DFT results

We ran HSEsol on MgInGaTe4 (I-4) and found that its atomic volume is 33.4 A^3/atom.
We ran r²SCAN on Lu3O4Cl (R-3m) and found that its atomic volume is 15.0 A^3/atom.
We ran r²SCAN on NaCrTi2O6 (C2/m) and found that its atomic volume is 12.7 A^3/atom.
We ran r2SCAN+U on Mn2ScWO6 (P1) and found that its atomic volume is 11.5 A^3/atom.
We ran r²SCAN on La10Tl3I4 (P31m) and found that its atomic volume is 33.0 A^3/atom.
We ran HSEsol on ordered Mg0.5Zn0.5Be2N2 (R3m) and found that its atomic volume is 7.7 A^3/atom.
When Rb2LiVBr6 (C2/m) is calculated with r2SCAN+rVV10, the atomic volume is 29.1 A^3/atom.
We ran r2SCAN+U+rVV10 on TlVHBr2 (Amm2) and found that its atomic volume is 25.2 A^3/atom.